DFT results

CF₃CHCHC(CF₃)O* → CF₃CCHC(CF₃)O* + H* on Al/Cu-terminated θ-CuAl₂(101) by r2SCAN+rVV10//rev-vdW-DF2 (remark: the same calculation in rev-vdW-DF2 missed its lab check) → transition-state energy referenced to the vapour-phase reactant -1.10 eV